Computed values

GGA-PBEsol predicts that monoclinic Al1 Cu2 (P2_1/m) has a ΔEf of -0.19 eV per atom. Experimentally, Al1 Cu2 (phase not stated) has a formation enthalpy of -16.5 kcal/mol (298 K). r²SCAN predicts that hexagonal In3 V4 (P6/mmm) (remark: not the ground state; doubtful) has a ΔEf of 0.43 eV per atom. PET-MAD-S 1.6 (machine-learned potential) predicts that cubic Ga1 Mg7 (Fm-3m) has a ΔEf of -0.02 eV per atom. LDA predicts that orthorhombic Al3 As5 Ga1 Tl1 (Imm2) has a ΔEf of -0.32 eV per atom. OFR2 predicts that cubic Fe3 W1 (Pm-3m) has a ΔEf of 0.11 eV per atom. vdW-DF3-opt2 gives tetragonal N4 Nb1 Ta2 V1 (P4mm) (remark: not the ground state; doubtful: it includes the strain energy of another functional's geometry) a ΔEf of -1.17 eV per atom. optB88-vdW gives TiAuB (Cmcm) a ΔEf of -0.69 eV per atom. LDA predicts that LuGeTe (P4/nmm) has a ΔEf of -0.90 eV per atom.